Computed values

[r²SCAN+rVV10] otherwise bare amorphous InGaZnO₄ slab carrying 0.9 adsorbed HBr per nm², 1.16 nm² slab cell (remark: from a provisional projection; one patch of a glass that a learned potential made): mean ICOHP of the intact back bonds to Ga, In before the modification (surface O bonded to 1 H of the added atoms) = -6.38 eV, mean ICOHP of the intact back bonds to Ga, In after the modification (surface O bonded to 1 H of the added atoms) = -4.46 eV
[ωB97M-V//r²SCAN+rVV10] amorphous SiO₂ with 4.1×10¹⁴ OH/cm², reaction O-[C3H9Si]* + HfI4 → O-HfI3* + [C3H9Si]I at a full inhibitor layer of (dimethylamino)trimethylsilane (bound by SiMe3(NMe2) + H* → SiC3H9* + C2H7N; 2.8 per nm²), less one molecule per cell,, in-plane cell area 1.45 nm² (remark: not checked against measurements; one patch of a glass that a learned potential made; the slab has a lower form): final-state energy with products adsorbed, relative to reactants at infinite separation = -0.54 eV, reaction energy between isolated reactants and isolated products = -0.53 eV